Calculated properties

Within PW91, Ti3VC2N2 [R-3m] (+1.6% uniaxial strain along [0001]) is found to have a DOS near E_F (about ±0.2 eV) of 0.410 states/eV per atom.
fluorite-type CoSi2 [Fm-3m] (under biaxial strain of -1% in the (001) plane) was studied in vdW-DF, where its DOS near E_F (about ±0.2 eV) equals 0.380 states/eV per atom, its mean Fermi speed equals 6.956 10⁵ m/s, its energy difference ΔE with respect to the unstrained lattice equals 1.371 meV/atom and its average in-plane stress (σ_xx + σ_yy)/2 (tensile > 0) equals -1.724 GPa.
Within DFT-LDA, a sheet of HfZrSe2Te2 (+2.4% biaxial strain in its plane) is found to have a DOS near E_F (about ±0.2 eV) of 0.166 states/eV per atom, an energy difference ΔE with respect to the unstrained lattice of 8.687 meV/atom and a mean in-plane 2D stress (positive = tensile) of 1.515 N/m.
orthorhombic VTi3Si2Ge2 [Pmmm] was studied in DFT (PBEsol), where its DOS near E_F (about ±0.2 eV) equals 0.667 states/eV per atom.
tetragonal Ag6InSn [P4/mmm] (+2% uniaxial deformation along [001], cell otherwise fixed) was studied in DFT-LDA, where its DOS near E_F (about ±0.2 eV) equals 0.308 states/eV per atom.
Within DFT (PBEsol), hexagonal Mg2PtPb [P63/mmc] (under 1 GPa) is found to have a DOS near E_F (about ±0.2 eV) of 0.191 states/eV per atom.
Within DFT-LDA, cubic CuHf [Pm-3m] (remark: doubtful) is found to have a DOS near E_F (about ±0.2 eV) of 1.409 states/eV per atom.
orthorhombic ScVSn2 [Pmn21] (ferromagnetic order) was studied in r2SCAN meta-GGA, where its DOS near E_F (about ±0.2 eV) equals 0.409 states/eV per atom, its spin polarization near the Fermi level equals -35.58 % and its maximum site-projected spin moment equals 1.796 Bohr magnetons.
Within DFT-LDA, LaCd4 [I4/mmm] (+1.8% shear strain between [100] and [001]) is found to have a DOS near E_F (about ±0.2 eV) of 0.733 states/eV per atom, an energy difference ΔE with respect to the unstrained lattice of 0.832 meV/atom and a shear stress component of 0.483 GPa.
Within WC, tetragonal Fe5Co3Pt2 [P4/mmm] (cell parameters taken from Fe5Co3Ni2) is found to have a DOS near E_F (about ±0.2 eV) of 0.963 states/eV per atom, a spin polarization near the Fermi level of -45.33 % and a maximum site-projected spin moment of 2.682 Bohr magnetons.
NiAs-type CrSb (-1% uniaxial strain parallel to [11-20]) was studied in DFT-LDA, where its DOS near E_F (about ±0.2 eV) equals 0.583 states/eV per atom, its mean Fermi speed equals 4.572 10⁵ m/s, its spin polarization near the Fermi level equals 29.56 % and its maximum site-projected spin moment equals 2.979 Bohr magnetons. When unstrained CrSb (B8_1 (NiAs type), P63/mmc) is measured, the ordered moment is 2.7 μB (for Cr, given as 2S, below Neel point, neutron diffraction).
tetragonal MoNbN2 [I41/amd] was studied in DFT (PBEsol), where its DOS near E_F (about ±0.2 eV) equals 0.590 states/eV per atom and its relative total energy (P-6m2 phase taken as zero) equals 86.96 meV/atom.